DFT results

compound & space group & functional & remark & mixing enthalpy with respect to P63mc AlP and P63mc AlAs [meV/atom] \\
\hline
Al$_6$As$_5$P & P31m & HSE & doubtful: it includes the strain energy of another functional's geometry & 2.053 \\
Al$_3$As$_2$P & Cmc2$_1$ & HSEsol & doubtful: it includes the strain energy of another functional's geometry & 1.867 \\